{"formula": "CdMg4O5", "sg": "I-4m2", "case": "under biaxial strain of -2.4% in the (001) plane, other dimensions fixed", "xc": "SCAN", "strain energy E_s [meV per atom]": 12.93, "mean in-plane stress (negative in compression) [GPa]": -6.981}
{"formula": "Hg5Se2Te3", "sg": "R3m", "case": "under biaxial strain of +3% in the (001) plane, other dimensions fixed", "xc": "DFT (r2SCAN)", "strain energy E_s [meV per atom]": 17.21, "mean in-plane stress (negative in compression) [GPa]": 2.580}
{"formula": "CuPt-ordered In2AsSb", "case": "under biaxial strain of +1.6% in the (11-20) plane, other dimensions fixed", "xc": "DFT (PBEsol)", "strain energy E_s [meV per atom]": 5.412, "mean in-plane stress (negative in compression) [GPa]": 1.685}
{"formula": "Sc8AlInN10", "sg": "P4/m", "case": "under +1.5% shear between [110] and [001]", "xc": "PET-OMat-S (machine-learned potential)", "strain energy E_s [meV per atom]": 1.205, "shear stress component [GPa]": 2.262}
{"formula": "PdAu3", "sg": "C2/m", "case": "biaxially strained by +2.4% in the (100) plane", "xc": "DFT (PBE)", "remark": "doubtful", "strain energy E_s [meV per atom]": 8.767}
{"formula": "AuAg3In3Ga", "sg": "Amm2", "case": "biaxially strained by -3% in the (010) plane", "xc": "PET-OMat-S (machine-learned potential)", "strain energy E_s [meV per atom]": 9.001, "mean in-plane stress (negative in compression) [GPa]": -2.085}
{"formula": "MoAg", "sg": "Cmmm", "case": "biaxially strained by -1% in the (100) plane", "xc": "MACE-MPA-0 (machine-learned potential)", "strain energy E_s [meV per atom]": 0.566, "mean in-plane stress (negative in compression) [GPa]": -0.553}
{"formula": "SnMoS4", "sg": "P-6m2", "case": "+4.5% uniaxial strain along [0001], other dimensions held", "xc": "DFT (LDA)", "strain energy E_s [meV per atom]": 4.043, "stress along the uniaxial loading direction (positive for tension) [GPa]": 1.553}
{"formula": "Al2NP", "sg": "R3m", "case": "biaxially strained by +1.5% in the (0001) plane", "xc": "DFT (PBEsol)", "strain energy E_s [meV per atom]": 3.864, "mean in-plane stress (negative in compression) [GPa]": 2.903}
{"formula": "TiMoS4", "sg": "P-6m2", "case": "biaxially strained by -1.5% in the (0001) plane", "xc": "r2SCAN+D3(BJ)", "strain energy E_s [meV per atom]": 7.091, "mean in-plane stress (negative in compression) [GPa]": -3.996}
{"formula": "cubic perovskite CsCdF3", "sg": "Pm-3m", "case": "+3% biaxial strain in the (111) plane", "xc": "PET-OMat-S (machine-learned potential)", "strain energy E_s [meV per atom]": 8.244, "mean in-plane stress (negative in compression) [GPa]": 2.280}
{"formula": "TaSn3Se8", "case": "two-dimensional (2D) nanosheet, +2% in-plane biaxial strain", "xc": "DFT (r2SCAN)", "strain energy E_s [meV per atom]": 8.233, "mean in-plane 2D stress (positive = tensile) [N/m]": 1.519}
{"formula": "4H-silicon carbide", "sg": "P63mc", "case": "uniaxial strain ∥ [0001]: +1%, transverse dimensions constant", "xc": "Vashishta (force field)", "strain energy E_s [meV per atom]": 1.424, "stress along the uniaxial loading direction (positive for tension) [GPa]": 4.310}
{"formula": "TlAl2CAs", "sg": "P4mm", "case": "biaxially strained by +3% in the (001) plane", "xc": "DFT (PBEsol)", "strain energy E_s [meV per atom]": 13.34, "mean in-plane stress (negative in compression) [GPa]": 3.483}
{"formula": "GeSi5N8", "sg": "Pm", "case": "uniaxially strained by +1.5% along [010]", "xc": "DFT (PBE)", "strain energy E_s [meV per atom]": 3.306, "stress along the uniaxial loading direction (positive for tension) [GPa]": 6.489}
{"formula": "Cs3KAg2Sb2", "sg": "Pm", "case": "biaxially strained by +3% in the (001) plane", "xc": "DFT (PBE)", "strain energy E_s [meV per atom]": 2.422, "mean in-plane stress (negative in compression) [GPa]": 0.309}